Simulation summary

compound & functional & remark & rate per path of exchange with a surface atom (25 °C) [s⁻¹] & rate per path of exchange with a surface atom (100 °C) [s⁻¹] & rate per path of exchange with a surface atom (250 °C) [s⁻¹] & rate per path of exchange with a surface atom (400 °C) [s⁻¹] \\
\hline
lone Mo adatom on the Ta-alloyed Cu(111) surface, with Ta in 25% of top-layer sites & transition-state theory on r2SCAN+rVV10 & not checked against measurements; the adatom is metastable, as it's lower once it enters or rearranges the surface; the adatom is partly embedded, or the surface buckles under it; functionals disagree on its spin; the added element's arrangement is assumed; the prefactor is assumed, and may be tenfold off & 180 & 29000 & 1.1e+07 & 3e+08 \\